First-principles data

formula & space group & case & functional & remark & result \\
\hline
LiPSe$_3$ & #12 & - & HSE & - & calculated band gap 1.94 eV \\
S$_3$O$_8$ & #8 & gap: G0W0 & the Bethe-Salpeter equation (on r²SCAN's bands) & - & binding energy of the lowest singlet exciton by the Bethe-Salpeter equation 3.363 eV; height of the first bright exciton above the lowest singlet 0.000 meV; separation of the lowest singlet from the first that isn't dark 0.000 meV; total oscillator strength of the first bright exciton 0.38 per nm³; best-polarised oscillator strength of the first bright exciton 1.1 per nm³; height of the lowest singlet exciton above the lowest triplet 1052.7 meV \\
NiGeS & #31 & - & HSE & - & calculated band gap 0.00 eV \\
Sc3AsS2 & Immm & - & r²SCAN, for the best-conducting or the mean polarisation & above a zero of ε1 at 1.83 eV that is too damped to count & energy of the lowest plasmon for the best-conducting or the mean polarisation 18.78 eV \\
Li$_8$Y & #139 & - & r²SCAN & - & density 1.17 g/cm³; energy above competing phases 80 meV/atom; cohesive energy 1.78 eV/atom; states at Fermi level 0.66 per eV per atom \\
HgLi2SeI2 & Cmc21, no. 36 & - & r²SCAN+rVV10 & - & largest coupling of a longitudinal thickness vibration 1.7 %; largest longitudinal piezoelectric strain coefficient 6.7 pC/N; largest longitudinal piezoelectric stress coefficient 0.25 C/m²; largest transverse coefficient e31,f of a clamped film 0.12 C/m²; largest longitudinal piezoelectric voltage coefficient 71.6 mV m/N; largest harvesting figure e31,f²/ε 0.2 GPa \\
BaHgO$_2$ & #18 & - & GGA-PBEsol & - & energy of formation -1.62 eV/atom \\
Mg2TiB6 & P6/mmm & - & phonons alone in r²SCAN, at 300 K & - & mean free path of electrons at 300 K in r2SCAN 16.2 nm \\
ZnCl2 & Pna21 & - & r²SCAN+D4 & - & calculated band gap 4.70 eV \\
LiMgIn4 & P4/mmm & - & r²SCAN, from the optical spectrum & - & plasma energy of the free electrons 7.72 eV \\
CaRu$_2$Al$_2$B & #123 & - & r²SCAN+rVV10 & - & net moment 0.00 μB/atom \\
RbBa$_2$Ge$_2$Cl & #65 & - & r²SCAN & - & volume 35.3 Å³/atom \\